Compound & System & Functional & Remark & log10(k$_{Eyring}$/s⁻¹) per bond at 80 °C with 1 mol/L etchant & log10(k$_{Eyring}$/s⁻¹) per bond at 160 °C with 1 mol/L etchant \\
\hline
the aqueous cleavage of the Si-N bond of Si(NH2)F2-N(SiH3)2 (a cluster model of silicon nitride) by water (helped by H3PO4) & 3 further explicit waters, etchant at 1 mol/L, associative path & r2SCAN-D4/SMD//B3LYP-D4 & this method missed its lab check; the change with temperature is unreliable; probably overstates the barrier, as another protonated group would leave first; another of the molecules may react from a side branch more easily; ωB97M-V's Si-N barriers are far below those from measured etch rates & 6.6 & 6.0 \\